Calculated properties

According to GGA-PBE, ordered Sc0.6Al0.2Ga0.2N (No. 44) (biaxial ε∥ = +0.75%, (010) plane) has an E(ε) − E(0) of 1.493 meV/atom and a direction-averaged in-plane stress σip (positive for tension) of 2.953 GPa.
According to PET-OMAD-S (machine-learned potential), ordered Ge0.5Si0.5O2 (No. 14) (uniaxially strained by +1% along [010], zero transverse strain) has an E(ε) − E(0) of 0.962 meV/atom and a σ (uniaxial, tension positive) of 3.501 GPa.
At the r²SCAN level, PbNb2O6 (No. 146) (biaxial ε∥ = +0.5%, (0001) plane) shows an E(ε) − E(0) of 0.212 meV/atom and a direction-averaged in-plane stress σip (positive for tension) of 0.936 GPa.
According to PET-OMat-S (machine-learned potential), Ga2AlPAs2 (Imm2) (+0.5% biaxial strain in the (001) plane) has an E(ε) − E(0) of 0.394 meV/atom and a direction-averaged in-plane stress σip (positive for tension) of 0.544 GPa.
According to PET-MAD-S 1.6 (machine-learned potential), FeB-type HfSi (No. 62) (biaxial ε∥ = -3%, (001) plane) has an E(ε) − E(0) of 32.18 meV/atom and a direction-averaged in-plane stress σip (positive for tension) of -10.87 GPa.
At the r2SCAN+rVV10 level, SeS2 (No. 5) (biaxial ε∥ = -1%, (010) plane) shows an E(ε) − E(0) of 1.057 meV/atom and a direction-averaged in-plane stress σip (positive for tension) of -0.669 GPa.
At the MACE-MPA-0+D3(BJ) (machine-learned potential) level, CuI (No. 156) (biaxial ε∥ = +1%, (0001) plane) shows an E(ε) − E(0) of 1.167 meV/atom and a direction-averaged in-plane stress σip (positive for tension) of 0.715 GPa.
At the MACE-MPA-0 (machine-learned potential) level, ordered Si0.5Ge0.5 (No. 156) (biaxial ε∥ = -1.5%, (11-20) plane) shows an E(ε) − E(0) of 5.048 meV/atom and a direction-averaged in-plane stress σip (positive for tension) of -2.521 GPa.
At the GFN1-xTB (tight binding) level, TiRu3O8 (No. 71) (biaxial ε∥ = +1.6%, (001) plane) shows an E(ε) − E(0) of 6.233 meV/atom and a direction-averaged in-plane stress σip (positive for tension) of 5.671 GPa.
According to PET-OMAD-S (machine-learned potential), a sheet of GeP (-1% biaxial strain in its plane) has an E(ε) − E(0) of 1.811 meV/atom and an average in-plane stress (tensile positive) of -0.940 N/m.
At the rigid-ion Morse (force field) level, ordered Sn0.5Si0.5O2 (No. 65) (uniaxially strained by +1.6% along [100], zero transverse strain) shows an E(ε) − E(0) of 3.667 meV/atom and a σ (uniaxial, tension positive) of 7.135 GPa.
According to SevenNet-l3i5 (machine-learned potential), Ga2AlAsSb2 (No. 156) (biaxial ε∥ = +0.5%, (0001) plane) has an E(ε) − E(0) of 0.341 meV/atom and a direction-averaged in-plane stress σip (positive for tension) of 0.383 GPa.